Crystal  Symmetry  Case  Functional  Remark  Result
HfZr2CN2  I4/mmm  (100)-oriented surface, 9.7 Å film  LDA  -  density of states within about 0.2 eV of the Fermi level 0.373 states/eV per atom
TiMn2Ga3  Cmmm  (100)-oriented surface, 3.8 Å film  r²SCAN  doubtful  density of states within about 0.2 eV of the Fermi level 0.468 states/eV per atom; spin polarisation near the Fermi level -9.95 %; largest spin moment on one atom 4.055 μB
NbFeNi2  I4/mmm  (100) surface, 5.4 Å film  r²SCAN  -  density of states within about 0.2 eV of the Fermi level 0.906 states/eV per atom; spin polarisation near the Fermi level -25.28 %; largest spin moment on one atom 3.085 μB
LaYBi  P4/nmm  (100)-oriented surface, 9.2 Å film  LDA  -  density of states within about 0.2 eV of the Fermi level 1.444 states/eV per atom
Zr2BiO2  I4/mmm  -  rMS-RPBEl  -  density of states within about 0.2 eV of the Fermi level 0.295 states/eV per atom
BaMgAu2  R-3m  -  r²SCAN  -  density of states within about 0.2 eV of the Fermi level 0.483 states/eV per atom; mean Fermi velocity 6.302 10⁵ m/s
TiTe4  -  (110) film, about 14 Å thick  HSE06  -  density of states within about 0.2 eV of the Fermi level 0.201 states/eV per atom
YHf5N6  C2/m  (010) surface, 9.6 Å film  vdW-DF-cx  -  density of states within about 0.2 eV of the Fermi level 0.429 states/eV per atom
AuSn5Sb4  I4/mmm  (100)-oriented surface, 4.2 Å film  HISS  doubtful  density of states within about 0.2 eV of the Fermi level 0.379 states/eV per atom
PdZn3  Pm-3m  (111)-oriented surface, 4.4 Å film  GGA-PBEsol  doubtful  density of states within about 0.2 eV of the Fermi level 0.448 states/eV per atom
IrNi2Sb6  P-31m  (10-10)-oriented surface, 11.5 Å film  GGA-PBEsol  -  density of states within about 0.2 eV of the Fermi level 0.546 states/eV per atom
NbPt6Ni2  C2/m  (001) surface, 11.5 Å film  r2SCAN+rVV10  -  density of states within about 0.2 eV of the Fermi level 1.066 states/eV per atom
MgZr2Ir3  P4/mmm  (110) surface, 9.3 Å film  HSE06  -  density of states within about 0.2 eV of the Fermi level 0.271 states/eV per atom
SmB2C2  P4/mbm  (101)-oriented surface, 7.6 Å film  GGA-PBEsol  -  density of states within about 0.2 eV of the Fermi level 1.618 states/eV per atom; spin polarisation near the Fermi level 94.36 %; largest spin moment on one atom 5.414 μB
TaW4Mo5  P4/mmm  (110) surface, 8.9 Å film  HSE06  doubtful  density of states within about 0.2 eV of the Fermi level 0.534 states/eV per atom
Y3Ni2Si2  Immm  (100)-oriented surface, 4.0 Å film  r²SCAN  -  density of states within about 0.2 eV of the Fermi level 1.025 states/eV per atom